Computed values

crystal; space group; method; bulk modulus [GPa]
Ba2La2O2S3; C2/m, no. 12; MACE-MPA-0 (machine-learned potential); 32